Calculated properties

hexagonal Y₃Rh₂Au₃ [P6̄2m]; DFT (r2SCAN); phonon-limited resistivity at room temperature along the most conductive direction (r2SCAN) 23.23 μΩ cm
SrNiPdBi2 [P21/m]; DFT (r2SCAN); phonon-limited resistivity at room temperature along the most conductive direction (r2SCAN) 27.91 μΩ cm